1. NiIrSi (F-43m): r2SCAN (remark: −0.71 eV on another face) r2SCAN adsorption energy of H relative to that of O -1.01 eV
2. (01-15)-oriented rhombohedral LaMg2Ni9 surface (#166): r2SCAN WF 3.67 eV
3. NbSe2I2 (C2/m): r²SCAN+rVV10 mass per unit volume 5.54 g/cm^3, energy above the lowest-energy combination of other phases -27 meV atom⁻¹, cohesive energy (E_coh) 3.69 eV/atom
4. (013)-oriented orthorhombic Hf2Sn surface (#62): r2SCAN WF 4.10 eV
5. orthorhombic KYCdTe3 (#63): HSE06 magnetization M 0.00 μB per atom
6. tetragonal Th3C4As (#121): r²SCAN+rVV10 formation energy -0.58 eV/atom
7. trigonal Ca2Y2Se5 (#164): r²SCAN+rVV10 atomic volume 27.2 Å3/atom
8. FeNi2 (Pmma): r2SCAN bulk modulus 206 GPa
9. hexagonal ordered AlSe0.25S0.75 (#194): r2SCAN r2SCAN high-frequency relative permittivity 5.47
10. monoclinic Mo6NiZn3N2 (#4): r2SCAN formation energy -0.23 eV/atom
11. monoclinic Sc5Zr2Ta3Os10 (#12): r2SCAN formation energy -0.60 eV/atom
12. monoclinic Cs2Nb3F9 (#12): HSE06 computed direct band gap 2.26 eV
13. monoclinic Li2HgGaAlS5 (#5), P_S defect: the study of a defect (r²SCAN, against HSE06's band edges) mid-gap defect formation energy in the most favourable chemical-potential limit 0.69 eV
14. monoclinic Ba4Nb2O9 (#13): MS2 mass per unit volume 5.69 g/cm^3
15. (100)-oriented orthorhombic TlInF4 surface (#57): r2SCAN ionisation energy 6.59 eV
16. orthorhombic Ta5Ga2Sn (#69): r2SCAN modulus of rigidity (G) 87 GPa, elastic modulus (E) 226 GPa
17. K2PbI4 (Cmmm): HSEsol magnetization M 0.00 μB per atom
18. W3FeB3 (Cmcm): r²SCAN, with the LDA for the positron defect-free positron lifetime τ_bulk 90 ps
19. (01-12)-oriented rhombohedral Ti2MnCo3 surface (#166): r2SCAN surface energy per unit area 2.47 J m-2
20. Ba2BiO2(PO4) (Cmc21): r2SCAN formation energy -2.64 eV/atom
21. rhombohedral MgAl2HfN4 (#166): HSE06 computed band gap 2.89 eV
22. Nb6O (C2/m), (111) surface: r2SCAN surface energy per unit area 2.58 J m-2
23. hexagonal LiSr2CuAs2 (#187): r²SCAN+rVV10 effective static dielectric constant seen by a point charge 17.6
24. trigonal Sc6Ti3C7 (#162), dilute O solute: r2SCAN C-site substitutional solution enthalpy of O -7.11 eV, E_sol(O_C) at the solubility limit -0.26 eV, ΔV per O-for-C substitution -2.9 Å^3